First-principles data

- ZnCdMg2S4 in #156, ordered, space group P3m1, 30% unlike pairs: r²SCAN total energy with respect to the P3m1 configuration with 20% unlike-atom pairs 1.234 meV atom⁻¹
- HgCd2MgTe4 in #156, ordered, space group P3m1, 30% unlike pairs: LDA total energy with respect to the P3m1 configuration with 20% unlike-atom pairs -0.414 meV atom⁻¹